Simulation summary

We ran PET-OMat-S+D3(BJ) (machine-learned potential) on Br3Cl2Cs2In (space group Cm) and found that its bulk modulus B is 10 GPa.
When Li6P2Se5Te3 (space group P1) is calculated with PBEsol, the Hill shear modulus is 6.91 GPa, the Young's modulus (Voigt–Reuss–Hill average) is 18.76 GPa, the ω_max(Γ) of the simulation cell is 428.1 cm^-1, the ΔH_mix relative to Li3PSe4 (Pmn21) and Li3PTe4 (Pmn21) is 1.421 meV/atom, the Poisson's ratio (Voigt–Reuss–Hill average) is 0.358 and the longitudinal wave speed cL in a polycrystal is 2.898 km/s.